Crystal, Space group, Case, Functional, Result
triclinic Cu7GaAl4(001) surface, #2, slab thickness = 6.3 Å, PBEsol, work function 4.58 eV
monoclinic TiNb2Si3Ge3, #5, -, PBEsol, atomic volume 14.9 Å³/atom